Computed values

Q: What does DFT (PBEsol) give for CaYb (Pmmn, No. 59) (uniaxial strain ∥ [100]: -2.25%)?
A: The uniaxial stress, positive in tension is -0.612 GPa.